Simulation summary

Calculations on Ni₄Pt₃ in R3, No. 146 with PBEsol+DMFT yield a calculated band gap of 0.0 eV. Calculations on IrCa₆O in P3̄1m, No. 162 with r2SCAN+rVV10 yield a calculated band gap of 0.0 eV. With DD-r2SCANH, we obtain for AgCNTe in Pnnm, No. 58 a calculated band gap of 3.3 eV. With HSE06+D3, we obtain for tetragonal CHN a calculated band gap of 8.3 eV. With HSE06 hybrid DFT, we obtain for Ru₇Mo₆ in R3̄m, No. 166 a calculated band gap of 0.0 eV. Calculations on Ba₂NaO₆At in Fm3̄m, No. 225 (ε_[001] = -2.4%, uniaxial) with HSE06 hybrid DFT yield a calculated band gap of 2.9 eV. Calculations on CaAgAs2 in P4/nmm with r2SCAN meta-GGA (remark: doubtful: it relaxed to a cell whose proportions differ from the given one's by over 8%) yield a calculated band gap of 0.0 eV. With HSE06+D3(BJ), we obtain for Si6H16O4P2 in P-1 a calculated band gap of 4.6 eV. With HSE06 hybrid DFT, we obtain for Zn₂MgRb₂S₄ in C2/m, No. 12 a calculated band gap of 3.9 eV. With HSE06 hybrid DFT, we obtain for SnSrSe₂ in Pmc2₁, No. 26 a calculated band gap of 0.6 eV. Calculations on Al₃ScGa₂N₄P₂ in Cm, No. 8 ((001)-plane biaxial strain: -1%) with N12 (remark: doubtful: the gap is so narrow that the bands may be crossed or inverted) yield a calculated band gap of 0.1 eV. Calculations on MgZnS2 in P-4m2 (+1.5% biaxial strain in the (001) plane, other dimensions held) with SCAN yield a calculated band gap of 3.1 eV. With r2SCAN meta-GGA, we obtain for Ti₂Al₂O₇ in Fd3̄m, No. 227 a calculated band gap of 0.9 eV. With HSE06 hybrid DFT, we obtain for Al₄GaSc₃N₈ in Cm, No. 8 a calculated band gap of 4.5 eV. With evGW0@r2SCAN, we obtain for AlLaSe₂ in Cm, No. 8 (external pressure of 6 GPa) (remark: doubtful) a calculated band gap of 1.0 eV. With HSE06 hybrid DFT, we obtain for AlCu₂Pd in P4/mmm, No. 123 a calculated band gap of 0.0 eV.